Computed values

## Ge₄Rh₆Zr (space group P6̄m2), neutral Ge monovacancy (9-fold site), 33-atom cell
HSE06 results
density of states N(E) averaged over approximately EF ± 0.4 eV: 0.368 states/eV per atom

## SSe₇Sn₃Ta (space group P3m1)
r²SCAN+D3(BJ) results
density of states N(E) averaged over approximately EF ± 0.4 eV: 0.195 states/eV per atom

## MnO₄W (space group P1̄), neutral W monovacancy, 36-atom cell
GGA-PBEsol results
density of states N(E) averaged over approximately EF ± 0.4 eV: 0.199 states/eV per atom
spin polarisation of the electronic states near the Fermi level: 36.59 %
cell spin magnetic moment: 1.998 μB
maximum spin magnetic moment on a single atom: 4.101 μB

## Co₃Mo₂Ru₃ (space group P6̄m2), Nb incorporated on the Mo sublattice (site 2 of 2), 1 in 6
AM05 results
density of states N(E) averaged over approximately EF ± 0.4 eV: 1.048 states/eV per atom

## CaCu₂O₃ (space group Pmmn), Ge incorporated on the Cu sublattice, 1 in 16
LDA results
density of states N(E) averaged over approximately EF ± 0.4 eV: 0.294 states/eV per atom

## AgAlCoTi (space group P4mm), neutral Al antisite on the Ag site, 32-atom cell
GGA-PBEsol results
density of states N(E) averaged over approximately EF ± 0.4 eV: 0.841 states/eV per atom
spin polarisation of the electronic states near the Fermi level: 0.21 %
cell spin magnetic moment: 0.133 μB
maximum spin magnetic moment on a single atom: 0.315 μB

## Au₂Ir₂Mg₈RhRu₃ (space group Pm)
GGA-PBEsol results
remark: doubtful: the average over energy may be far from the value at the Fermi level itself, and can even change the other way
density of states N(E) averaged over approximately EF ± 0.4 eV: 0.906 states/eV per atom

## As₄HgZn (space group F222)
WC results
density of states N(E) averaged over approximately EF ± 0.4 eV: 0.137 states/eV per atom